Calculated properties

O at the Σ7(321)[$\bar{1}$11] symmetric tilt GB in bcc W (interstitial solute, areal density 5.32 nm⁻²) was studied in r2SCAN + Landauer transport (remark: this method missed its lab check on pure metals' clean boundaries; the solute changed the boundary's structure; may not be converged), where its impurity-induced excess boundary resistance (resistance × area) equals 0.67 fΩ m², its specific resistance equals 1.84 fΩ m², its mean reflection coefficient for electrons equals 60.5 % and its Landauer conductance per unit cross-sectional area equals 0.3286 ×10¹⁵ S/m².

Within HSE06-D3(BJ)//r2SCAN+rVV10, the ligand transfer F* + SiCl2(CH3)2 → Cl* + SiFCl(CH3)2, which hands Cl to a top Ga atom (originally bonded to 5 F) on five-coordinate site of GaF$_3$(01$\bar{1}$2) (A = 2.01 nm² per surface cell) (remark: not checked against measurements) is found to have an energy of adsorption before the reaction step (negative if bound) of -0.99 eV and a ΔE from separated reactants to adsorbed products, prior to desorption of -1.43 eV.

Within harmonic transition-state theory on r2SCAN+rVV10//rev-vdW-DF2, the reaction between surface-bound TaNBr$_2$ and one hydrogen adatom to give TaNBr and HBr, both adsorbed, on the N-terminated (10$\bar{1}$1) face of epsilon-phase TaN (remark: the same calculation in rev-vdW-DF2 missed its lab check on barriers; only an estimate, as no saddle converged) is found to have a log10 k$_{fwd}$ (s⁻¹ per site, unit coverages) at 200 °C of -16.0, a log10 k$_{fwd}$ (s⁻¹ per site, unit coverages) at 300 °C of -10.7 and a log10 k$_{fwd}$ (s⁻¹ per site, unit coverages) at 400 °C of -7.0.

An In atom (bonded to 6 O at 2.14 to 2.36 Å) in amorphous In-Ga-Zn-O (In:Ga:Zn = 1:1:2) (quenched, defect-free, sample ID 3) was studied in r²SCAN (remark: such values missed their lab check, which had only other elements; a learned potential made the glass), where its ¹¹⁵In C_Q equals -189 MHz and its asymmetry η$_Q$ of the quadrupole coupling tensor equals 0.45.